When Sb4AlGaN3P3 (P3m1) is calculated with PBEsol+D3(BJ), the D(E) averaged from about 0.4 eV below to about 0.4 eV above EF is 0.236 states/eV per atom.
When Sn2HfGeSi2N8 (Cm) (-0.8% uniaxial strain along [001]) is calculated with PBEsol, the longest Hf bond length in the first coordination shell is 2.225 Å and the mean lateral strain ε_lat is 0.168 %.
When MnFeGe2 (P2_1) is calculated with PBE, the net magnetization is 0.78 Bohr magnetons per atom.
When Co3In2Bi2 (C2/m) is calculated with r2SCAN, the net magnetization is 0.52 Bohr magnetons per atom.